Calculated properties

[HSE06 on r2SCAN geometries] amorphous InGaZnO4 (cooled at 270 K/ps), O atom (bonded to 1 In and 2 Ga at 1.84 to 2.12 Å), defect-free, quenched sample 4 (remark: such values missed their lab check; a learned potential made the glass): quadrupole coupling C_Q of ¹⁷O = 5.34 MHz